{"compound": "lutetium carbodiimide", "space_group": "#155", "method": "r2SCAN", "α_e": 3.71, "conduction-band polaron binding energy [meV]": 224, "Fröhlich α (holes)": 2.77, "binding energy E_pol of a hole polaron [meV]": 164, "m* (hole polaron) [m_0]": 2.1, "mean energy of the longitudinal polar phonons [meV]": 58}
{"compound": "hexagonal tripotassium bismuthide", "space_group": "#194", "method": "r2SCAN+rVV10 and r2SCAN", "α_e": 0.616, "conduction-band polaron binding energy [meV]": 6.7, "electron effective mass including polaronic renormalisation [m_0]": 0.11, "mean energy of the longitudinal polar phonons [meV]": 11}
{"compound": "ZnSc2Se4", "space_group": "Fd-3m", "method": "r2SCAN", "α_e": 0.631, "conduction-band polaron binding energy [meV]": 21, "electron effective mass including polaronic renormalisation [m_0]": 0.26, "Fröhlich α (holes)": 0.980, "binding energy E_pol of a hole polaron [meV]": 33, "m* (hole polaron) [m_0]": 0.77}
{"compound": "PbFCl-type calcium chloride fluoride", "method": "r2SCAN", "α_e": 3.59, "conduction-band polaron binding energy [meV]": 163, "electron effective mass including polaronic renormalisation [m_0]": 1.5, "Fröhlich α (holes)": 12.8, "mean energy of the longitudinal polar phonons [meV]": 43}
{"compound": "K2HAsO4·6H2O", "space_group": "Cc", "method": "r2SCAN", "α_e": 3.92, "conduction-band polaron binding energy [meV]": 189, "electron effective mass including polaronic renormalisation [m_0]": 1.4, "mean energy of the longitudinal polar phonons [meV]": 46}
{"compound": "Bi4CaMg5", "space_group": "#164", "method": "r2SCAN+rVV10 and r2SCAN", "α_e": 0.471, "conduction-band polaron binding energy [meV]": 11, "electron effective mass including polaronic renormalisation [m_0]": 0.28, "Fröhlich α (holes)": 0.468, "binding energy E_pol of a hole polaron [meV]": 11, "mean energy of the longitudinal polar phonons [meV]": 23}
{"compound": "O6SnTiZr", "space_group": "#102", "method": "r2SCAN", "α_e": 2.82, "conduction-band polaron binding energy [meV]": 240, "electron effective mass including polaronic renormalisation [m_0]": 2.7, "Fröhlich α (holes)": 3.03, "binding energy E_pol of a hole polaron [meV]": 259, "m* (hole polaron) [m_0]": 3.5}
{"compound": "LaCuMgSe3", "space_group": "P21/m", "method": "r2SCAN", "α_e": 1.26, "conduction-band polaron binding energy [meV]": 35, "electron effective mass including polaronic renormalisation [m_0]": 0.66, "Fröhlich α (holes)": 2.15, "binding energy E_pol of a hole polaron [meV]": 60, "m* (hole polaron) [m_0]": 2.0}
{"compound": "yttrium trifluoride", "space_group": "#176", "method": "r2SCAN", "α_e": 5.99, "Fröhlich α (holes)": 7.74, "mean energy of the longitudinal polar phonons [meV]": 59}
{"compound": "HgMg3O4", "space_group": "#65", "method": "r2SCAN", "α_e": 1.44, "conduction-band polaron binding energy [meV]": 95, "electron effective mass including polaronic renormalisation [m_0]": 0.35, "Fröhlich α (holes)": 3.74, "binding energy E_pol of a hole polaron [meV]": 256, "mean energy of the longitudinal polar phonons [meV]": 65}
{"compound": "BaAl4As2O12", "space_group": "I4/m", "method": "r2SCAN", "α_e": 2.30, "conduction-band polaron binding energy [meV]": 171, "electron effective mass including polaronic renormalisation [m_0]": 0.91, "Fröhlich α (holes)": 4.65, "binding energy E_pol of a hole polaron [meV]": 360, "m* (hole polaron) [m_0]": 7.9}
{"compound": "Li2Sn(OH)6·2H2O", "space_group": "P21/c", "method": "r2SCAN+rVV10 and r2SCAN", "α_e": 2.13, "conduction-band polaron binding energy [meV]": 177, "electron effective mass including polaronic renormalisation [m_0]": 0.78, "Fröhlich α (holes)": 9.18, "mean energy of the longitudinal polar phonons [meV]": 81}
{"compound": "WSeS", "space_group": "P-6m2", "method": "r2SCAN+rVV10 and r2SCAN", "α_e": 0.011, "conduction-band polaron binding energy [meV]": 0.35, "electron effective mass including polaronic renormalisation [m_0]": 0.44, "Fröhlich α (holes)": 0.011, "binding energy E_pol of a hole polaron [meV]": 0.37, "m* (hole polaron) [m_0]": 0.73}
{"compound": "RbNaO", "space_group": "P4/nmm", "method": "r2SCAN", "α_e": 2.69, "conduction-band polaron binding energy [meV]": 107, "electron effective mass including polaronic renormalisation [m_0]": 0.59, "Fröhlich α (holes)": 8.03, "mean energy of the longitudinal polar phonons [meV]": 38}
{"compound": "BiHfO6Sb", "space_group": "#163", "method": "r2SCAN", "α_e": 2.04, "conduction-band polaron binding energy [meV]": 120, "electron effective mass including polaronic renormalisation [m_0]": 0.70, "Fröhlich α (holes)": 2.28, "binding energy E_pol of a hole polaron [meV]": 134, "m* (hole polaron) [m_0]": 0.94}
{"compound": "AgCuO4Y2", "space_group": "#187", "method": "r2SCAN", "α_e": 1.79, "conduction-band polaron binding energy [meV]": 105, "electron effective mass including polaronic renormalisation [m_0]": 1.3, "Fröhlich α (holes)": 4.04, "binding energy E_pol of a hole polaron [meV]": 251, "mean energy of the longitudinal polar phonons [meV]": 57}